Relaxed structures from a DFT study of these cases, among others:
- the reaction Al(NMe2)* + F* + HNMe2(g) → Al(NMe2)2* + HF(g) at a top Al atom (originally bonded to 6 F) on α-AlF3(01-12) at its sixfold site
- the reaction Al(NMe2)2* + F* → Al vacancy + AlF(NMe2)2(g) at a top Al atom (originally bonded to 6 F) on α-AlF3(01-12) at its sixfold site
- the reaction Al* + 3 F* → Al vacancy + AlF3(g) at a top Al atom (originally bonded to 6 F) on α-AlF3(01-12) at its sixfold site
- the reaction Al* + 3 F* + 2 HNMe2(g) → Al vacancy + AlF(NMe2)2(g) + 2 HF(g) at a top Al atom (originally bonded to 6 F) on α-AlF3(01-12) at its sixfold site
- the vacancy left by removing a top Al atom (originally bonded to 6 F) and 3 F on α-AlF3(01-12) at its sixfold site
- the etch reaction AlF3(s) + 2 HNMe2(g) → AlF(NMe2)2(g) + 2 HF(g) of bulk AlF3 (R-3c)
- gaseous AlF(NMe2)2
- the reaction Al(NMe2)* + F* + Ga(NMe2)3(g) → Al(NMe2)2* + GaF(NMe2)2(g) at a top Al atom (originally bonded to 6 F) on α-AlF3(01-12) at its sixfold site

They can include metastable forms and reference structures, such as a clean host or a free molecule. Learned potentials proposed many of the starting structures, and made any amorphous part.

A slab (Al48C4F142H12N2), relaxed in r2SCAN+rVV10 with the first 56 atoms held:
208
Lattice="13.872 0 0 0.5614 13.8607 0 0 0 30" pbc="T T F"
F 6.68 0.451 6
F 13.616 0.451 6.001
F 3.353 3.916 6
F 10.285 3.914 6.001
F 6.958 7.379 6.001
F 13.898 7.383 6
F 3.633 10.847 6
F 10.57 10.849 6
F 1.965 0.369 7.363
F 8.901 0.369 7.363
F 3.991 1.794 7.396
F 10.927 1.794 7.397
F 5.574 3.834 7.363
F 12.509 3.834 7.362
F 0.663 5.26 7.395
F 7.6 5.259 7.396
F 2.246 7.3 7.363
F 9.181 7.299 7.362
F 4.272 8.725 7.396
F 11.207 8.725 7.395
F 5.854 10.765 7.363
F 12.791 10.765 7.363
F 0.944 12.19 7.396
F 7.88 12.19 7.396
Al 0.153 0.141 7.579
Al 7.089 0.141 7.579
Al 3.762 3.606 7.579
Al 10.697 3.606 7.58
Al 0.434 7.072 7.579
Al 7.37 7.071 7.579
Al 4.042 10.536 7.579
Al 10.978 10.537 7.579
Al 3.605 0.18 7.966
Al 10.541 0.18 7.967
Al 0.277 3.646 7.966
Al 7.214 3.645 7.967
Al 3.886 7.111 7.966
Al 10.822 7.111 7.965
Al 0.559 10.576 7.966
Al 7.494 10.576 7.966
F 6.93 1.913 8.076
F 13.866 1.913 8.076
F 2.002 3.298 8.083
F 8.938 3.297 8.086
F 3.603 5.378 8.076
F 10.539 5.378 8.075
F 5.611 6.763 8.085
F 12.546 6.763 8.082
F 7.211 8.843 8.075
F 14.147 8.843 8.077
F 2.283 10.227 8.084
F 9.219 10.228 8.083
F 3.883 12.308 8.076
F 10.819 12.308 8.077
F 5.891 13.693 8.084
F 12.827 13.693 8.084
F 4.138 3.334 9.412
F 0.808 6.807 9.427
F 7.752 6.808 9.421
F 4.424 10.26 9.411
F 1.089 13.726 9.42
F 8.036 13.724 9.408
F 11.059 3.375 9.461
F 11.342 10.277 9.457
F 3.286 0.613 9.609
F 10.245 0.554 9.629
F 6.905 4.1 9.601
F 13.845 4.069 9.614
F 3.571 7.539 9.614
F 10.528 7.515 9.633
F 7.191 11.018 9.607
F 14.109 10.994 9.617
F 5.461 0.608 10.842
F 7.602 2.026 10.825
F 12.391 0.574 10.933
F 0.687 2.003 10.868
F 2.131 4.056 10.864
F 9.073 4.087 10.939
F 4.273 5.485 10.87
F 5.737 7.54 10.879
F 12.673 7.529 10.915
F 0.951 8.941 10.894
F 7.885 8.956 10.851
F 2.407 10.983 10.856
F 9.358 11.011 10.933
F 4.562 12.41 10.851
F 11.496 12.39 10.923
F 11.223 5.487 10.966
Al 0.281 0.271 11.129
Al 7.211 0.288 11.109
Al 3.877 3.741 11.122
Al 0.552 7.197 11.143
Al 7.493 7.217 11.133
Al 4.16 10.672 11.116
Al 10.825 3.736 11.234
Al 11.105 10.669 11.205
Al 3.758 0.278 11.332
Al 0.419 3.732 11.348
Al 7.349 3.757 11.314
Al 4.026 7.211 11.347
Al 0.696 10.671 11.346
Al 7.632 10.686 11.326
Al 10.673 0.252 11.399
Al 10.961 7.21 11.398
F 3.499 2.037 11.616
F 10.393 2.013 11.571
F 5.589 3.423 11.57
F 12.561 3.38 11.603
F 7.087 5.524 11.6
F 14.047 5.498 11.616
F 2.274 6.885 11.615
F 9.202 6.902 11.632
F 3.775 8.976 11.613
F 10.705 8.977 11.649
F 12.827 10.34 11.636
F 5.877 10.352 11.586
F 14.339 12.433 11.619
F 7.364 12.451 11.597
F 2.569 13.802 11.601
F 9.467 13.81 11.617
F 6.911 0.794 12.839
F 3.832 11.151 12.839
F 13.874 0.738 12.865
F 3.567 4.212 12.854
F 7.197 7.708 12.869
F 14.126 7.659 12.883
F 7.665 3.447 13.011
F 10.633 4.164 12.975
F 8.032 10.377 13.027
F 10.859 11.121 13
F 4.778 13.848 13.037
F 0.829 3.462 13.068
F 4.418 6.941 13.07
F 1.08 10.427 13.077
F 11.532 13.691 13.128
F 11.326 7.016 13.152
F 11.238 2.013 13.892
F 6.001 11.045 14.246
F 8.12 12.573 14.245
F 2.2 0.569 14.277
F 7.842 5.626 14.311
F 4.305 2.142 14.393
F 5.717 4.146 14.35
F 0.934 5.589 14.387
F 2.403 7.547 14.444
F 4.584 9.067 14.407
Al 0.467 0.423 14.483
Al 7.298 0.448 14.477
Al 4.002 3.886 14.491
Al 0.657 7.321 14.524
Al 7.593 7.356 14.515
Al 4.281 10.801 14.469
F 12.976 11.101 14.528
F 1.221 12.544 14.522
F 9.052 0.68 14.615
F 12.721 3.9 14.566
F 9.335 7.532 14.571
Al 10.955 3.6 14.73
F 11.448 9.149 14.728
Al 11.203 10.933 14.718
Al 7.461 3.898 14.812
Al 7.723 10.811 14.802
Al 3.92 0.381 14.866
F 9.189 3.527 14.88
Al 0.611 3.856 14.924
Al 4.176 7.323 14.914
Al 0.874 10.749 14.915
Al 10.886 0.585 14.962
Al 11.103 7.231 15.02
F 2.67 10.447 15.028
F 5.705 0.077 15.113
F 12.687 0.257 15.073
F 7.097 2.088 15.075
F 2.409 3.561 15.088
F 3.871 5.528 15.125
F 5.978 7.024 15.108
F 12.92 6.996 15.136
F 0.521 8.972 15.101
F 7.444 9.019 15.09
F 9.492 10.587 15.081
F 4.175 12.432 15.112
F 0.483 2.03 15.154
F 10.857 5.388 15.183
N 11.153 12.608 15.874
H 9.011 12.772 16.16
N 10.896 2.159 16.29
F 3.546 0.796 16.435
F 7.21 4.306 16.414
F 7.324 11.278 16.359
F 0.43 4.291 16.526
F 3.905 7.745 16.499
H 13.207 12.414 16.534
F 10.844 7.539 16.636
F 0.782 11.039 16.557
H 8.786 2.066 16.696
H 12.999 2.144 16.704
C 9.924 12.699 16.727
C 12.21 12.433 16.933
C 9.719 2.32 17.187
C 12.056 2.257 17.216
H 9.817 11.811 17.351
H 10.004 13.561 17.39
H 9.632 3.351 17.539
H 12.052 11.497 17.478
H 12.067 3.234 17.706
H 12.133 13.245 17.66
H 11.994 1.497 18
H 9.83 1.684 18.07

A slab (Al48C4F142H12N2), relaxed in r2SCAN+rVV10 with the first 56 atoms held:
208
Lattice="13.872 0 0 0.5614 13.8607 0 0 0 30" pbc="T T F"
F 6.68 0.451 6
F 13.616 0.451 6.001
F 3.353 3.916 6
F 10.285 3.914 6.001
F 6.958 7.379 6.001
F 13.898 7.383 6
F 3.633 10.847 6
F 10.57 10.849 6
F 1.965 0.369 7.363
F 8.901 0.369 7.363
F 3.991 1.794 7.396
F 10.927 1.794 7.397
F 5.574 3.834 7.363
F 12.509 3.834 7.362
F 0.663 5.26 7.395
F 7.6 5.259 7.396
F 2.246 7.3 7.363
F 9.181 7.299 7.362
F 4.272 8.725 7.396
F 11.207 8.725 7.395
F 5.854 10.765 7.363
F 12.791 10.765 7.363
F 0.944 12.19 7.396
F 7.88 12.19 7.396
Al 0.153 0.141 7.579
Al 7.089 0.141 7.579
Al 3.762 3.606 7.579
Al 10.697 3.606 7.58
Al 0.434 7.072 7.579
Al 7.37 7.071 7.579
Al 4.042 10.536 7.579
Al 10.978 10.537 7.579
Al 3.605 0.18 7.966
Al 10.541 0.18 7.967
Al 0.277 3.646 7.966
Al 7.214 3.645 7.967
Al 3.886 7.111 7.966
Al 10.822 7.111 7.965
Al 0.559 10.576 7.966
Al 7.494 10.576 7.966
F 6.93 1.913 8.076
F 13.866 1.913 8.076
F 2.002 3.298 8.083
F 8.938 3.297 8.086
F 3.603 5.378 8.076
F 10.539 5.378 8.075
F 5.611 6.763 8.085
F 12.546 6.763 8.082
F 7.211 8.843 8.075
F 14.147 8.843 8.077
F 2.283 10.227 8.084
F 9.219 10.228 8.083
F 3.883 12.308 8.076
F 10.819 12.308 8.077
F 5.891 13.693 8.084
F 12.827 13.693 8.084
F 4.138 3.334 9.412
F 0.808 6.806 9.427
F 7.752 6.808 9.421
F 4.424 10.26 9.411
F 1.089 13.726 9.42
F 8.036 13.724 9.407
F 11.059 3.375 9.461
F 11.342 10.277 9.457
F 3.286 0.613 9.609
F 10.245 0.554 9.629
F 6.905 4.101 9.601
F 13.844 4.069 9.614
F 3.571 7.54 9.614
F 10.528 7.515 9.633
F 7.191 11.018 9.607
F 14.11 10.994 9.617
F 5.461 0.608 10.841
F 7.602 2.026 10.825
F 12.391 0.574 10.933
F 0.687 2.003 10.868
F 2.131 4.056 10.865
F 9.073 4.087 10.939
F 4.273 5.485 10.87
F 5.737 7.54 10.878
F 12.673 7.529 10.915
F 0.951 8.94 10.896
F 7.885 8.956 10.851
F 2.407 10.983 10.856
F 9.358 11.011 10.934
F 4.562 12.41 10.851
F 11.496 12.39 10.923
F 11.223 5.487 10.966
Al 0.281 0.27 11.129
Al 7.211 0.289 11.109
Al 3.877 3.741 11.122
Al 0.552 7.197 11.144
Al 7.493 7.217 11.133
Al 4.16 10.672 11.116
Al 10.825 3.736 11.234
Al 11.105 10.669 11.206
Al 3.758 0.278 11.331
Al 0.419 3.732 11.348
Al 7.349 3.758 11.314
Al 4.026 7.211 11.346
Al 0.696 10.671 11.346
Al 7.632 10.686 11.326
Al 10.673 0.253 11.399
Al 10.961 7.21 11.398
F 3.499 2.037 11.616
F 10.393 2.013 11.571
F 5.589 3.423 11.57
F 12.561 3.38 11.604
F 7.087 5.524 11.601
F 14.048 5.498 11.617
F 2.274 6.885 11.614
F 9.202 6.902 11.633
F 3.775 8.976 11.613
F 10.705 8.977 11.65
F 12.828 10.34 11.636
F 5.877 10.352 11.586
F 14.339 12.433 11.62
F 7.364 12.451 11.597
F 2.569 13.801 11.6
F 9.467 13.811 11.617
F 6.911 0.795 12.839
F 3.832 11.151 12.839
F 13.874 0.738 12.864
F 3.567 4.213 12.855
F 7.197 7.708 12.869
F 14.126 7.657 12.883
F 7.665 3.448 13.011
F 10.633 4.165 12.974
F 8.032 10.377 13.027
F 10.859 11.121 13.001
F 4.779 13.848 13.037
F 0.828 3.462 13.069
F 4.418 6.94 13.069
F 1.08 10.427 13.078
F 11.531 13.691 13.128
F 11.326 7.016 13.152
F 11.236 2.014 13.892
F 6.002 11.045 14.249
F 8.12 12.573 14.245
F 2.2 0.569 14.275
F 7.842 5.626 14.314
F 4.305 2.142 14.392
F 5.716 4.147 14.352
F 0.933 5.587 14.392
F 2.402 7.546 14.442
F 4.584 9.067 14.401
Al 0.467 0.422 14.482
Al 7.297 0.448 14.476
Al 4.001 3.887 14.491
Al 0.656 7.32 14.525
Al 7.593 7.357 14.515
Al 4.281 10.801 14.469
F 12.977 11.1 14.528
F 1.222 12.543 14.525
F 9.052 0.679 14.616
F 12.72 3.899 14.567
F 9.334 7.532 14.569
Al 10.954 3.601 14.73
F 11.448 9.149 14.727
Al 11.204 10.933 14.718
Al 7.46 3.898 14.813
Al 7.724 10.812 14.803
Al 3.919 0.382 14.865
F 9.188 3.527 14.881
Al 0.61 3.854 14.925
Al 4.176 7.324 14.911
Al 0.874 10.748 14.916
Al 10.885 0.586 14.963
Al 11.102 7.232 15.019
F 2.671 10.446 15.029
F 5.704 0.077 15.113
F 12.686 0.257 15.071
F 7.097 2.088 15.076
F 2.409 3.561 15.088
F 3.871 5.529 15.126
F 5.977 7.024 15.107
F 12.919 6.996 15.137
F 0.52 8.971 15.101
F 7.444 9.02 15.091
F 9.493 10.586 15.081
F 4.174 12.433 15.112
F 0.483 2.028 15.154
F 10.856 5.388 15.183
N 11.154 12.609 15.875
H 9.012 12.771 16.161
N 10.895 2.159 16.291
F 3.544 0.798 16.433
F 7.208 4.304 16.415
F 7.328 11.279 16.36
F 0.43 4.284 16.528
F 3.905 7.749 16.496
H 13.209 12.416 16.533
F 10.84 7.541 16.635
F 0.781 11.036 16.558
H 8.785 2.069 16.695
H 12.998 2.136 16.707
C 9.925 12.699 16.728
C 12.212 12.435 16.933
C 9.718 2.321 17.187
C 12.055 2.257 17.217
H 9.819 11.81 17.352
H 10.006 13.561 17.391
H 9.633 3.352 17.54
H 12.056 11.499 17.478
H 12.071 3.237 17.701
H 12.135 13.247 17.659
H 11.988 1.502 18.006
H 9.827 1.684 18.069

A slab (Al48C4F142H12N2), relaxed in r2SCAN+rVV10 with the first 56 atoms held:
208
Lattice="13.872 0 0 0.5614 13.8607 0 0 0 30" pbc="T T F"
F 6.68 0.451 6
F 13.616 0.451 6.001
F 3.353 3.916 6
F 10.285 3.914 6.001
F 6.958 7.379 6.001
F 13.898 7.383 6
F 3.633 10.847 6
F 10.57 10.849 6
F 1.965 0.369 7.363
F 8.901 0.369 7.363
F 3.991 1.794 7.396
F 10.927 1.794 7.397
F 5.574 3.834 7.363
F 12.509 3.834 7.362
F 0.663 5.26 7.395
F 7.6 5.259 7.396
F 2.246 7.3 7.363
F 9.181 7.299 7.362
F 4.272 8.725 7.396
F 11.207 8.725 7.395
F 5.854 10.765 7.363
F 12.791 10.765 7.363
F 0.944 12.19 7.396
F 7.88 12.19 7.396
Al 0.153 0.141 7.579
Al 7.089 0.141 7.579
Al 3.762 3.606 7.579
Al 10.697 3.606 7.58
Al 0.434 7.072 7.579
Al 7.37 7.071 7.579
Al 4.042 10.536 7.579
Al 10.978 10.537 7.579
Al 3.605 0.18 7.966
Al 10.541 0.18 7.967
Al 0.277 3.646 7.966
Al 7.214 3.645 7.967
Al 3.886 7.111 7.966
Al 10.822 7.111 7.965
Al 0.559 10.576 7.966
Al 7.494 10.576 7.966
F 6.93 1.913 8.076
F 13.866 1.913 8.076
F 2.002 3.298 8.083
F 8.938 3.297 8.086
F 3.603 5.378 8.076
F 10.539 5.378 8.075
F 5.611 6.763 8.085
F 12.546 6.763 8.082
F 7.211 8.843 8.075
F 14.147 8.843 8.077
F 2.283 10.227 8.084
F 9.219 10.228 8.083
F 3.883 12.308 8.076
F 10.819 12.308 8.077
F 5.891 13.693 8.084
F 12.827 13.693 8.084
F 4.143 3.336 9.416
F 11.077 3.337 9.417
F 0.818 6.802 9.409
F 7.75 6.801 9.418
F 4.423 10.268 9.421
F 11.364 10.274 9.424
F 8.017 13.742 9.442
F 1.08 13.751 9.451
F 3.3 0.598 9.621
F 10.264 0.585 9.636
F 6.888 4.07 9.61
F 13.82 4.057 9.608
F 3.569 7.54 9.613
F 10.498 7.541 9.61
F 7.188 11.001 9.614
F 14.119 10.993 9.616
F 2.124 4.064 10.831
F 5.453 0.587 10.929
F 12.404 0.613 10.922
F 7.594 2.013 10.895
F 9.056 4.063 10.856
F 4.269 5.482 10.874
F 11.202 5.484 10.866
F 5.737 7.531 10.864
F 12.667 7.534 10.857
F 0.957 8.945 10.868
F 7.893 8.944 10.863
F 2.414 10.983 10.89
F 9.36 10.996 10.876
F 4.558 12.412 10.883
F 11.52 12.414 10.922
F 0.654 2.007 10.959
Al 3.87 3.74 11.129
Al 10.808 3.742 11.126
Al 0.551 7.211 11.115
Al 7.487 7.209 11.13
Al 4.173 10.672 11.134
Al 11.109 10.678 11.138
Al 0.263 0.263 11.198
Al 7.218 0.272 11.178
Al 7.341 3.745 11.336
Al 0.41 3.755 11.324
Al 4.025 7.21 11.343
Al 10.955 7.213 11.339
Al 7.647 10.67 11.344
Al 3.734 0.278 11.368
Al 10.703 0.283 11.425
Al 0.698 10.667 11.351
F 3.482 2.046 11.612
F 10.427 2.056 11.627
F 5.585 3.428 11.604
F 12.527 3.439 11.608
F 7.096 5.514 11.601
F 14.027 5.521 11.577
F 2.268 6.888 11.604
F 9.202 6.889 11.611
F 3.782 8.973 11.618
F 10.71 8.975 11.612
F 5.892 10.342 11.604
F 12.818 10.331 11.617
F 7.395 12.422 11.623
F 14.314 12.414 11.617
F 2.544 13.809 11.625
F 9.507 13.809 11.623
F 14.105 7.675 12.843
F 6.914 0.711 12.912
F 3.548 4.205 12.866
F 10.483 4.219 12.859
F 7.177 7.689 12.866
F 3.882 11.149 12.863
F 10.812 11.145 12.883
F 13.82 0.605 12.986
F 7.729 3.489 13.045
F 0.856 3.56 13.015
F 4.041 0.012 13.109
F 11.165 0.078 13.14
F 4.436 6.926 13.056
F 11.334 6.914 13.058
F 1.054 10.397 13.083
F 8.065 10.364 13.056
F 9.077 0.632 14.268
F 12.642 4.136 14.307
F 11.439 9.059 14.336
F 5.693 4.071 14.384
F 0.966 5.618 14.365
F 7.824 5.619 14.365
F 9.329 7.534 14.449
F 2.414 7.561 14.357
F 4.601 9.06 14.387
F 6.044 11.022 14.358
F 8.171 12.502 14.358
F 4.169 2.131 14.456
Al 3.954 3.878 14.515
Al 10.9 3.934 14.502
Al 0.668 7.327 14.474
Al 7.58 7.353 14.512
Al 4.313 10.795 14.496
Al 11.195 10.803 14.522
Al 7.353 0.392 14.591
F 11.151 2.197 14.621
F 12.94 10.922 14.596
F 1.011 12.477 14.564
Al 0.256 0.388 14.706
F 2.039 0.476 14.652
Al 0.546 3.907 14.823
F 0.302 2.15 14.892
Al 7.456 3.874 14.865
Al 4.167 7.329 14.89
Al 11.111 7.339 14.894
Al 0.886 10.698 14.948
Al 7.783 10.795 14.881
Al 3.861 0.363 14.968
F 9.256 3.642 15.047
F 12.907 6.999 15.046
F 2.68 10.443 14.996
F 5.666 0.087 15.051
F 7.191 2.091 15.085
F 2.334 3.618 15.124
F 3.871 5.533 15.119
F 5.964 7.034 15.115
F 0.537 8.926 15.104
F 7.479 8.997 15.124
F 9.588 10.497 15.136
F 11.096 12.475 15.107
Al 10.733 0.47 15.164
F 10.808 5.546 15.171
F 4.184 12.4 15.184
N 12.624 0.356 15.948
F 0.175 4.295 16.407
H 13.06 12.117 16.384
H 7.714 0.22 16.493
H 12.595 2.469 16.485
F 7.172 4.296 16.455
F 3.837 7.765 16.46
F 10.874 7.799 16.476
F 7.471 11.209 16.467
F 3.679 0.771 16.574
F 0.833 10.846 16.608
H 9.412 12.714 16.702
N 9.814 0.735 16.755
C 12.777 1.499 16.925
C 13.161 13.054 16.894
C 9.267 13.749 16.998
H 10.415 2.713 17.235
H 13.789 1.515 17.337
H 8.679 2.451 17.33
C 9.654 1.978 17.5
H 14.081 13.015 17.476
H 12.314 13.182 17.57
H 12.083 1.343 17.746
H 8.93 13.757 18.04
H 9.746 1.807 18.581
